{"compound": "Y₃Ag₂Si₃", "space_group": "Cmcm", "method": "r²SCAN", "average volume per atom [Å^3/atom]": 20.5}
{"compound": "C₁₆H₆Cl₁₄Si₂", "space_group": "P-1", "method": "r²SCAN+rVV10", "average volume per atom [Å^3/atom]": 17.3}
{"compound": "Sr2CuPdO5", "space_group": "Cmc21", "method": "r²SCAN", "average volume per atom [Å^3/atom]": 13.0}
{"compound": "Ca2Ti3O8", "space_group": "P63mc", "method": "r²SCAN", "average volume per atom [Å^3/atom]": 12.7}
{"compound": "Ca₂Au₅Ge₂", "space_group": "P4/mmm", "method": "r²SCAN", "average volume per atom [Å^3/atom]": 20.3}
{"compound": "SrLaAgSe₃", "space_group": "P2₁/m", "method": "r²SCAN+rVV10", "average volume per atom [Å^3/atom]": 27.6}
{"compound": "BaAg₂SbCl₈", "space_group": "P-1", "method": "r²SCAN+rVV10", "average volume per atom [Å^3/atom]": 27.8}
{"compound": "Ta4C2PS", "space_group": "P-6m2", "method": "r²SCAN", "average volume per atom [Å^3/atom]": 13.6}